DFT results

According to PET-OMAD-S (machine-learned potential), B2PBi [R3m] has a polycrystalline shear modulus in the Voigt-Reuss-Hill approximation of 65.69 GPa, a Young's modulus E in the Hill approximation of 165.8 GPa, an elastic constant C11 of 211.6 GPa, an elastic constant C12 of 66.05 GPa, an elastic constant C13 of 67.42 GPa and an elastic constant C33 of 220.4 GPa.
According to PET-OMAD-S (machine-learned potential), HfZrTiN2 [R3m] has a polycrystalline shear modulus in the Voigt-Reuss-Hill approximation of 101.5 GPa, a Young's modulus E in the Hill approximation of 259.1 GPa, an elastic constant C11 of 354.1 GPa, an elastic constant C12 of 98.50 GPa, an elastic constant C13 of 124.6 GPa and an elastic constant C33 of 335.3 GPa.
According to HSE06, TaZrCrMo3 [R3m] has a polycrystalline shear modulus in the Voigt-Reuss-Hill approximation of 75.77 GPa, a Young's modulus E in the Hill approximation of 204.9 GPa, an elastic constant C11 of 347.8 GPa, an elastic constant C12 of 177.3 GPa, an elastic constant C13 of 173.4 GPa and an elastic constant C33 of 336.6 GPa.
According to GGA-PBEsol, hafnium zirconate (HfZrO4) [I41/a] has a polycrystalline shear modulus in the Voigt-Reuss-Hill approximation of 76.13 GPa, a Young's modulus E in the Hill approximation of 202.5 GPa, a highest phonon frequency at q = 0 for the cell used in the calculation of 699.7 cm^-1, a ΔH_mix relative to HfO2 (P42/nmc) and ZrO2 (P42/nmc) of 0.761 meV/atom, a Poisson's ratio (Voigt–Reuss–Hill average) of 0.330 and an aggregate compressional wave velocity VP of 5.960 km/s.
According to GGA-PBEsol, MgHgSe2 [C2/m] has a polycrystalline shear modulus in the Voigt-Reuss-Hill approximation of 13.30 GPa, a Young's modulus E in the Hill approximation of 34.25 GPa, a Poisson's ratio (Voigt–Reuss–Hill average) of 0.287, an aggregate compressional wave velocity VP of 2.601 km/s and a speed of sound (shear waves, polycrystal) of 1.421 km/s.
At the PET-MAD-S 1.6 (machine-learned potential) level, TiZrSn2As2 [P4mm] shows a polycrystalline shear modulus in the Voigt-Reuss-Hill approximation of 32.72 GPa, a Young's modulus E in the Hill approximation of 88.65 GPa, an elastic constant C11 of 168.4 GPa, an elastic constant C12 of 96.94 GPa, an elastic constant C13 of 56.51 GPa and an elastic constant C33 of 163.5 GPa.
At the PET-MAD-S 1.6 (machine-learned potential) level, BaAlGaPo4 [I222] shows a polycrystalline shear modulus in the Voigt-Reuss-Hill approximation of 13.36 GPa, a Young's modulus E in the Hill approximation of 33.40 GPa, a highest phonon frequency at q = 0 for the cell used in the calculation of 301.5 cm^-1, a ΔH_mix relative to BaAl2Po4 (I422) and BaGa2Po4 (I422) of 1.537 meV/atom, a Poisson's ratio (Voigt–Reuss–Hill average) of 0.250 and an aggregate compressional wave velocity VP of 2.463 km/s.
At the GGA-PBEsol level, Ti4C2SbTe [P-6m2] shows a polycrystalline shear modulus in the Voigt-Reuss-Hill approximation of 79.72 GPa, a Young's modulus E in the Hill approximation of 203.5 GPa, an elastic constant C11 of 240.9 GPa, an elastic constant C12 of 131.1 GPa, an elastic constant C13 of 89.91 GPa and an elastic constant C33 of 262.2 GPa.
According to Hartree-Fock, LiScNiSi [F-43m] has a polycrystalline shear modulus in the Voigt-Reuss-Hill approximation of 66.27 GPa, a Young's modulus E in the Hill approximation of 161.7 GPa, an elastic constant C11 of 150.1 GPa, an elastic constant C12 of 69.49 GPa, an elastic constant C44 of 92.51 GPa and a Poisson's ratio (Voigt–Reuss–Hill average) of 0.220.
According to PET-MAD-S 1.6 (machine-learned potential), AgCuCdGeS4 [I-4] has a polycrystalline shear modulus in the Voigt-Reuss-Hill approximation of 19.27 GPa, a Young's modulus E in the Hill approximation of 52.53 GPa, an elastic constant C11 of 81.72 GPa, an elastic constant C12 of 59.46 GPa, an elastic constant C13 of 55.42 GPa and an elastic constant C33 of 73.83 GPa.
At the PET-OMAD-S (machine-learned potential) level, Zr4GaZnC2 [P-6m2] shows a polycrystalline shear modulus in the Voigt-Reuss-Hill approximation of 61.56 GPa, a Young's modulus E in the Hill approximation of 156.3 GPa, an elastic constant C11 of 218.3 GPa, an elastic constant C12 of 71.67 GPa, an elastic constant C13 of 67.18 GPa and an elastic constant C33 of 175.2 GPa.
According to HSE06+D3(BJ), ScIn3O4Cl2Br2 [Fmm2] has a polycrystalline shear modulus in the Voigt-Reuss-Hill approximation of 25.14 GPa, a Young's modulus E in the Hill approximation of 62.51 GPa, a highest phonon frequency at q = 0 for the cell used in the calculation of 643.0 cm^-1, a ΔH_mix relative to Sc2O2ClBr (Pmm2) and In2O2ClBr (Pmm2) of 18.94 meV/atom and a Poisson's ratio (Voigt–Reuss–Hill average) of 0.243.
At the GGA-PBEsol level, BaMgS2O8 [R-3] shows a polycrystalline shear modulus in the Voigt-Reuss-Hill approximation of 34.93 GPa, a Young's modulus E in the Hill approximation of 86.55 GPa, an elastic constant C11 of 117.3 GPa, an elastic constant C12 of 30.86 GPa and an elastic constant C13 of 37.52 GPa.
At the MACE-MPA-0 (machine-learned potential) level, RbNa2H3 [Immm] shows a polycrystalline shear modulus in the Voigt-Reuss-Hill approximation of 11.81 GPa, a Young's modulus E in the Hill approximation of 29.04 GPa, a Poisson's ratio (Voigt–Reuss–Hill average) of 0.229, an aggregate compressional wave velocity VP of 4.088 km/s, a speed of sound (shear waves, polycrystal) of 2.422 km/s and a θD^el of 302.1 K.
At the MACE-MPA-0+D3(BJ) (machine-learned potential) level, CsLiSeO4 [F-43m] shows a polycrystalline shear modulus in the Voigt-Reuss-Hill approximation of 13.57 GPa, a Young's modulus E in the Hill approximation of 35.58 GPa, an elastic constant C11 of 40.73 GPa, an elastic constant C12 of 26.74 GPa, an elastic constant C44 of 21.10 GPa and a Poisson's ratio (Voigt–Reuss–Hill average) of 0.311.
At the MACE-MPA-0 (machine-learned potential) level, ZrCrN [P4/nmm] shows a polycrystalline shear modulus in the Voigt-Reuss-Hill approximation of 113.5 GPa, a Young's modulus E in the Hill approximation of 292.9 GPa, an elastic constant C11 of 427.1 GPa, an elastic constant C12 of 193.2 GPa, an elastic constant C13 of 120.5 GPa and an elastic constant C33 of 384.4 GPa.
According to SevenNet-0 (machine-learned potential), CdPtNiPb [F-43m] has a polycrystalline shear modulus in the Voigt-Reuss-Hill approximation of 7.57 GPa, a Young's modulus E in the Hill approximation of 22.25 GPa, an elastic constant C11 of 120.6 GPa, an elastic constant C12 of 119.2 GPa, an elastic constant C44 of 22.04 GPa and a Poisson's ratio (Voigt–Reuss–Hill average) of 0.469.
At the GGA-PBEsol level, PbSn3Te4 [Cmmm] shows a polycrystalline shear modulus in the Voigt-Reuss-Hill approximation of 29.11 GPa, a Young's modulus E in the Hill approximation of 72.22 GPa, a Poisson's ratio (Voigt–Reuss–Hill average) of 0.241, an aggregate compressional wave velocity VP of 3.480 km/s, a speed of sound (shear waves, polycrystal) of 2.034 km/s and a θD^el of 212.2 K.
At the PET-OMat-S+D3(BJ) (machine-learned potential) level, Be2SnZn2S5 [Imm2] (remark: doubtful: the cell is unstable against strain in DFT) shows a polycrystalline shear modulus in the Voigt-Reuss-Hill approximation of 28.78 GPa, a Young's modulus E in the Hill approximation of 74.13 GPa, a Poisson's ratio (Voigt–Reuss–Hill average) of 0.288, an aggregate compressional wave velocity VP of 5.021 km/s, a speed of sound (shear waves, polycrystal) of 2.740 km/s and a θD^el of 343.8 K.
According to MACE-MPA-0 (machine-learned potential), AgLa2Y [P4mm] has a polycrystalline shear modulus in the Voigt-Reuss-Hill approximation of 17.73 GPa, a Young's modulus E in the Hill approximation of 45.40 GPa, an elastic constant C11 of 62.52 GPa, an elastic constant C12 of 25.16 GPa, an elastic constant C13 of 26.84 GPa and an elastic constant C33 of 37.51 GPa.
According to PET-OMAD-S (machine-learned potential), Hf2ZrC2 [R-3m] has a polycrystalline shear modulus in the Voigt-Reuss-Hill approximation of 101.8 GPa, a Young's modulus E in the Hill approximation of 251.7 GPa, an elastic constant C11 of 328.3 GPa, an elastic constant C12 of 80.97 GPa, an elastic constant C13 of 74.84 GPa and an elastic constant C33 of 316.3 GPa.
According to HSE06, LaRhSi [P4/nmm] (remark: doubtful: it relaxed to a cell whose proportions differ from the given one's by over 8%) has a polycrystalline shear modulus in the Voigt-Reuss-Hill approximation of 48.78 GPa, a Young's modulus E in the Hill approximation of 115.5 GPa, an elastic constant C11 of 187.4 GPa, an elastic constant C12 of 68.34 GPa, an elastic constant C13 of 31.92 GPa and an elastic constant C33 of 47.64 GPa.
At the PET-OMat-S (machine-learned potential) level, ZrPSe [Immm] shows a polycrystalline shear modulus in the Voigt-Reuss-Hill approximation of 59.23 GPa, a Young's modulus E in the Hill approximation of 148.4 GPa, a Poisson's ratio (Voigt–Reuss–Hill average) of 0.253, an aggregate compressional wave velocity VP of 5.592 km/s, a speed of sound (shear waves, polycrystal) of 3.217 km/s and a θD^el of 395.4 K.
According to SevenNet-0+D3(BJ) (machine-learned potential), MgSnSeO6 [P312] has a polycrystalline shear modulus in the Voigt-Reuss-Hill approximation of 62.76 GPa, a Young's modulus E in the Hill approximation of 161.7 GPa, an elastic constant C11 of 273.4 GPa, an elastic constant C12 of 130.3 GPa, an elastic constant C13 of 63.24 GPa and an elastic constant C33 of 156.1 GPa.